Simulation summary

## tetragonal MoTi₂Zn (space group P4/mmm)
r2SCAN meta-GGA results
Ti 3d PDOS at EF (states/eV/Ti atom): 1.07
Mo 4d PDOS at EF (states/eV/Mo atom): 0.65
Zn 3d PDOS at EF (states/eV/Zn atom): 0.022

## hexagonal NbSe₂Sn (space group P6̄m2)
r2SCAN meta-GGA results
Sn 5s PDOS at EF (states/eV/Sn atom): 0.083
Sn 5p PDOS at EF (states/eV/Sn atom): 0.25
Nb 4d PDOS at EF (states/eV/Nb atom): 0.69
Se 4p PDOS at EF (states/eV/Se atom): 0.093

## SrRh4Sn6 (space group I-42m)
r2SCAN meta-GGA results
Sr 4d PDOS at EF (states/eV/Sr atom): 0.15
Rh 4d PDOS at EF (states/eV/Rh atom): 0.34
Sn 5s PDOS at EF (states/eV/Sn atom): 0.023
Sn 5p PDOS at EF (states/eV/Sn atom): 0.20

## monoclinic CoGaLa₅ (space group C2/c)
r2SCAN meta-GGA results
La 5d PDOS at EF (states/eV/La atom): 0.77
La 4f PDOS at EF (states/eV/La atom): 0.094
Co 3d PDOS at EF (states/eV/Co atom): 0.41
Ga 4s PDOS at EF (states/eV/Ga atom): 0.020
Ga 4p PDOS at EF (states/eV/Ga atom): 0.40